Calculated properties

Task: estimate the DFT (r2SCAN) result for a L12 cerium trialuminide(111) slab (19.9 Å film).
Answer: vacuum work function 3.38 eV

Task: estimate the optB88-vdW result for a sheet of LiNH2O3 (space group P21/c) (2 layers).
Answer: CBM depth below vacuum 3.32 eV